Simulation summary

hexagonal molybdenum monophosphide, -2% biaxial strain in the (10-10) plane by PET-OMAD-S (machine-learned potential) -> strain energy per atom 14.20 meV atom⁻¹, average in-plane normal stress (+ tensile, − compressive) -8.162 GPa
trigonal NiPt (space group P3m1), +1.6% biaxial strain in the (11-20) plane by MEAM (force field) -> strain energy per atom 6.734 meV atom⁻¹, average in-plane normal stress (+ tensile, − compressive) 5.030 GPa
2H-WSe2 (space group P63/mmc), -2% biaxial strain in the (0001) plane by PBE+D3(BJ) -> strain energy per atom 12.28 meV atom⁻¹, average in-plane normal stress (+ tensile, − compressive) -5.056 GPa
T2-phase sodium metaniobate, -1% biaxial strain in the (100) plane by PET-OMAD-S+D3(BJ) (machine-learned potential) -> strain energy per atom 2.627 meV atom⁻¹, average in-plane normal stress (+ tensile, − compressive) -3.726 GPa
Rb2Ni3S4 (space group Fmmm), -2.25% uniaxial strain along [010] by PBEsol -> strain energy per atom 2.196 meV atom⁻¹, uniaxial tensile stress (negative in compression) -1.430 GPa
trigonal AgAsClIn (space group P3m1), +2% biaxial strain in the (0001) plane by PET-MAD-S 1.6 (machine-learned potential) -> strain energy per atom 5.265 meV atom⁻¹, average in-plane normal stress (+ tensile, − compressive) 1.493 GPa
monoclinic CoCuFe2 (space group P2/m), +2.4% biaxial strain in the (001) plane by CHGNet 0.3.0 (machine-learned potential) -> strain energy per atom 9.142 meV atom⁻¹, average in-plane normal stress (+ tensile, − compressive) 5.066 GPa
monoclinic O8P2Zn3 (space group C2/c), +2.4% uniaxial strain along [010] by PBE -> strain energy per atom 1.451 meV atom⁻¹, uniaxial tensile stress (negative in compression) 1.534 GPa
InSe (space group I4/mcm), -2% uniaxial strain along [001] by rev-vdW-DF2 -> strain energy per atom 2.225 meV atom⁻¹, uniaxial tensile stress (negative in compression) -1.266 GPa
orthorhombic perovskite barium titanium oxide, -1% biaxial strain in the (010) plane by PBEsol -> strain energy per atom 2.962 meV atom⁻¹, average in-plane normal stress (+ tensile, − compressive) -3.500 GPa
trigonal ordered Cd0.5Zn0.5Se0.5Te0.5 (space group P3m1), -0.5% biaxial strain in the (0001) plane by PBE -> strain energy per atom 0.351 meV atom⁻¹, average in-plane normal stress (+ tensile, − compressive) -0.377 GPa
B1 scandium(III) nitride, +1.5% biaxial strain in the (001) plane by PET-OMat-S (machine-learned potential) -> strain energy per atom 6.418 meV atom⁻¹, average in-plane normal stress (+ tensile, − compressive) 5.738 GPa